{"formula": "Sb2AsTe2", "sg": "C2/m", "xc": "r²SCAN+D3(BJ)", "computed bandgap [eV]": 0.00}
{"formula": "Rb2ZrBr6", "sg": "Fm-3m, no. 225", "xc": "HSE06", "computed bandgap [eV]": 3.94}
{"formula": "titanium monoselenide", "sg": "P-6m2, no. 187", "case": "(11-20) facet, d_slab = 10.1 Å", "xc": "PBEsol", "computed bandgap [eV]": 0.00}
{"formula": "Ca5MnP4", "sg": "Cm, no. 8", "case": "(010) facet, d_slab = 4.0 Å", "xc": "HSE06", "remark": "not the ground state", "computed bandgap [eV]": 1.56}